DFT results

monoclinic hafnium oxide, zirconium-on-hafnium substitution complexed with a titanium-on-hafnium substitution, charge -2, spin 1, about C1 symmetry, nucleus: O with 3 Hf at 2.09 to 2.18 Å and 1 Ti at 2.29 Å, 2.29 Å from the atom with the most spin | hybrid DFT (HSE06) | isotropic ¹⁷O hyperfine coupling a: 1.75 MHz | axial ¹⁷O hyperfine coupling b (A∥ = a + 2b): 0.47 MHz | quadrupole coupling eQVzz/h of ¹⁷O: -0.56 MHz | field-gradient asymmetry η: 0.83 | net spin on the atom (in its Voronoi cell): 0.028 electrons | net s spin on the atom (in its PAW sphere): -0.001 electrons
α-quartz germanium dioxide, yttrium-on-germanium substitution complexed with a nitrogen-on-oxygen substitution, charge 0, spin 1, about C1 symmetry, nucleus: O with 2 Ge at 1.73 to 1.74 Å, 2.78 Å from the atom with the most spin | hybrid DFT (HSE06) | isotropic ¹⁷O hyperfine coupling a: -5.01 MHz | axial ¹⁷O hyperfine coupling b (A∥ = a + 2b): -1.35 MHz | quadrupole coupling eQVzz/h of ¹⁷O: -7.72 MHz | field-gradient asymmetry η: 0.48 | net spin on the atom (in its Voronoi cell): 0.016 electrons | net s spin on the atom (in its PAW sphere): 0.001 electrons